{"formula": "Al4Ba", "sg": "I4/mmm", "xc": "DFT-PBE", "density of states within about 0.4 eV of the Fermi level [states/eV per atom]": 0.280}